Within LAK on r2SCAN geometries, a Ga atom (with a share of the trapped electrons; neighbours O at 1.86, 1.88 and 1.98 Å; nearest metal Ga at 2.38 Å; 1.7 Å from the defect) at an O vacancy with one H 3.9 Å away (charge -1; as H on metal; the missing O was bonded to 2 Ga and 2 Zn; the metals nearest to the vacant site are Ga at 1.4 Å, Ga at 1.7 Å, Ga at 2.1 Å, Ga at 3.0 Å and Ga at 3.6 Å) in amorphous Ga-Zn oxide (Ga:Zn = 5:1) (remark: such values missed their lab check; a learned potential made the glass; metals trap two of the electrons) is found to have a quadrupole coupling C_Q of ⁷¹Ga of -29.7 MHz and a field-gradient asymmetry η of 0.70. A Ga atom (bonded to 4 O; 3.16 Å from the defect) at interstitial H (charge -1; as H on metal; nearest metals Zn at 1.7 Å, Zn at 1.8 Å, Ga at 3.0 Å, Ga at 3.1 Å and Ga at 3.1 Å) in non-crystalline Ga-Zn oxide of metal composition Ga:Zn = 1:1 was studied in LAK on r2SCAN geometries (remark: such values missed their lab check; a learned potential made the glass; usually not the lowest form at this charge), where its quadrupole coupling C_Q of ⁷¹Ga equals -6.9 MHz.